* (2×1)-reconstructed Si(100) surface with each dimer capped by one NH$_2$ and one H and all NH$_2$ on the same side of the row, band of the symmetric N-H stretch of NH2 bonded to Si (the lower in wavenumber of 2 such; one mode per cell) at the reacting site after the step N-H* + MoO2Cl2 → N-MoO2Cl* + HCl, 1.2 nm² cell: rev-vdW-DF2 (remark: the product may have lower forms) mean length of the stretching bonds 1.026 Å
* SiO$_2$(101) (α-cristobalite, 4.9 single silanols/nm²), band of the Hf-O stretch of OH bonded to Hf (the 3rd highest in wavenumber of 3 such; 2 modes per cell) at the reacting site before the step Hf-O-H* + HfCl4 → Hf-O-HfCl3* + HCl (earlier: HfCl4 binds at O-H and loses Cl as HCl, then H2O replaces the grafted group's Cl with OH, releasing HCl (three times)), 1.6 nm² cell: PBEsol mean length of the stretching bonds 2.024 Å